When Ca2In3I7 (space group Immm) is calculated with HSE, the calculated band gap is 1.3 eV.
When RbP2N3F2 (space group #43) (temperature: 300) is calculated with Boltzmann equation in PET-MAD, on a structure that the potential relaxed and DFT didn't, the mean lattice thermal conductivity at 300 K by the Boltzmann equation in a learned potential is 2.12 W/(m K), the lattice thermal conductivity in its best direction at 300 K by the Boltzmann equation in a learned potential is 2.58 W/(m K), the lattice thermal conductivity in its worst direction at 300 K by the Boltzmann equation in a learned potential is 1.56 W/(m K), the ratio of the best direction's lattice thermal conductivity to the worst's at 300 K by the Boltzmann equation in a learned potential is 1.65, the mean lattice thermal conductivity with one isotope of each element at 300 K by the Boltzmann equation in a learned potential is 2.12 W/(m K) and the mean width of the phonons, as a share of their frequency, at 300 K by the Boltzmann equation in a learned potential is 2.7 %.